Calculated properties

rMS-RPBEl gives tetragonal CaS$_{2}$Sn (space group No. 129) (starting structure Pmn2_1) an energy relative to the P21/m structure of 0.02 meV/atom.